Calculated properties

We ran r2SCAN on hexagonal intermetallic KIn₂ in P6/mmm and found that its crystal density is 4.67 g/cm³, its E_coh is 2.09 eV per atom and its DOS(EF) is 0.349 per eV per atom.

We ran r2SCAN+rVV10 on rhombohedral silver scandium indium sulfide Ag₂ScInS₄ in R3̄m and found that its crystal density is 5.40 g/cm³, its E_compound − E_competing phases is 12 meV atom⁻¹ and its E_coh is 4.17 eV per atom.

We ran r2SCAN+rVV10 with independent particles and r2SCAN+rVV10's gap on tetragonal sodium magnesium antimonide NaMgSb in P4/nmm and found that its independent-particle electronic dielectric constant is 8.49 and its polarization anisotropy of the absorption onset is 0.35 eV.

We ran r2SCAN on rhombohedral palladium mercury thallium selenide Pd₃HgTlSe₂ in R3̄m and found that its magnetization M is 0.00 μB/atom.

When tetragonal V₂HgTeO₈ in P4̄ is calculated with r2SCAN, the magnetization M is 0.00 μB/atom.

When ScAl2 in P63/mmc (wavelength: 231, thickness: 10) is calculated with r2SCAN, the minimum plasma frequency over polarization directions is 3.96 eV, the 231 nm reflectivity is 61 %, the plasmonic quality factor −ε1/ε2 at 231 nm is 0.75, the CIE 1976 lightness (L*) is 81, the CIELAB red–green component is 0.00 and the b* is 3.

When triclinic Ba₂SrTaO₆H in P1 is calculated with r2SCAN, the formation energy per atom is -2.92 eV per atom.

When YPtIn2 in Cmcm is calculated with r2SCAN, the total solar absorptance of a smooth, flat surface is 44 %, the plasmonic quality factor −ε1/ε2 at 633 nm is 0.08, the 633 nm reflectivity is 57 %, the light transmittance τv of a layer of thickness 10 nm under daylight illumination is 24 %, the reflectance contrast between polarisations at 633 nm is 4 points and the average interband ε2 from 800 to 2500 nm is 26.8.

When zinc-blende AlAs in F-43m (carriers: holes) is calculated with full matrix elements in PBEsol, on HSE06's bands, the hole mobility calculated with full matrix elements is 210 cm²/Vs.

When monoclinic In₂TeSe₂ in Cc is calculated with r2SCAN+rVV10, the volume per atom is 31.5 Å3/atom.

We ran r2SCAN+rVV10 with independent particles and r2SCAN+rVV10's gap on Ba2NF in R-3m (gap: own, wavelength: 589, thickness: 500) and found that its polarization anisotropy of the absorption onset is 0.20 eV, its absorption coefficient at 589 nm is 6.65 per μm, its maximum theoretical power conversion efficiency (PCE) of a solar absorber layer 500 nm thick is 26.8 % and its independent-particle electronic dielectric constant is 5.40.

We ran r2SCAN+D4 on monoclinic NbOI₂ in C2 (temperature: 300) and found that its Λ at κ_cum/κL = 0.5 (r2SCAN phonon BTE, 300 K) is 39.8 nm.

We ran PBEsol on tetragonal lanthanum nickel zinc silicide LaNiZnSi₂ in I4̄m2 and found that its ρ(300 K) for 8 nm × 8 nm wire is 41.3 μΩ-cm.

When hexagonal yttrium zinc silicide YZnSi in P6̄m2 is calculated with r2SCAN+rVV10, from the optical spectrum, the free-carrier plasma energy is 4.51 eV.

When trigonal intermetallic BaSr₂Cu₆Al₃ in P3̄m1 is calculated with r2SCAN, the magnetization M is 0.00 μB/atom.

We ran a calculation of effective masses (r2SCAN on HSE06's structure, without spin-orbit coupling) on tetragonal calcium titanium oxide Ca₂TiO₄ in I4/mmm and found that its averaged hole mass from the r2SCAN meta-GGA is 1.45 mₑ, its electron DOS mass is 1.87 mₑ, its m*e along the lightest axis is 0.43 mₑ, its splitting between the lowest and next conduction bands at the conduction band minimum is 0.87 eV, its hole density-of-states effective mass is 3.07 mₑ and its lowest hole effective mass in any crystal direction is 0.86 mₑ.

We ran r2SCAN on tetragonal lithium beryllium chloride Li₂BeCl₄ in I4̄2m and found that its formation energy per atom is -1.89 eV per atom. In experiments on Li2BeCl4 (phase not stated), the formation enthalpy is -1320 kJ/mol (298 K).

When Li2YReO6 in R3 is calculated with r2SCAN, the static relative permittivity is 28.6.

We ran PBEsol on hexagonal Er₂CBi in P6₃/mmc and found that its fully quasi-harmonic average linear thermal expansivity at 300 K using the PBEsol functional is 14.9 10⁻⁶/K and its fraction of the positive contribution to thermal expansion canceled by modes with negative Grüneisen parameters at 300 K (PBEsol) is 0.0 %.

When Ba2LuPaO6 in Fm-3m is calculated with r2SCAN, the crystal density is 7.78 g/cm³, the E_compound − E_competing phases is -44 meV atom⁻¹ and the E_coh is 6.81 eV per atom.

When Si2(CN2)N2 in Aea2 is calculated with r2SCAN+D4, the conduction-band effective mass is 1.05 mₑ.

When orthorhombic strontium iridium boride SrIr₂B₂ in Fddd is calculated with r2SCAN, the magnetization M is 0.00 μB/atom.

When tetragonal intermetallic NaAlSn in P4/nmm is calculated with r2SCAN, the volume per atom is 25.2 Å3/atom.

When NaAuTe in P21/m is calculated with r2SCAN+rVV10, the calculated minimum vertical gap between the valence and conduction bands is 1.84 eV.